Simulation summary

Crystal  Symmetry  Method  Remark  Result
Te<sub>2</sub>O<sub>5</sub> (100) on top of SnO<sub>2</sub> (100), coincidence cell 2  -  r2SCAN+rVV10  -  work per unit area to separate the interface into two free surfaces 1.57 J/m²; shortest nearest-neighbour distance across the interface 1.87 Å; interfacial dipole shift 0.373 eV
a-Al<sub>0.5</sub>Er<sub>0.5</sub>O<sub>1.09</sub>N<sub>0.27</sub> in contact with GaN  -  dielectric-dependent PBE0  a learned potential made the glass; 4f levels left out  calculated gate dielectric bandgap 4.95 eV
Cmcm ZrSi2(010) on Pm-3m SrMnO3(100)  -  r2SCAN+rVV10  -  shortest nearest-neighbour distance across the interface 2.07 Å; interfacial dipole shift -2.48 eV
rhombohedral SbSiTe3  No. 148  DFT (r2SCAN)  -  net spin moment 0.00 μB/atom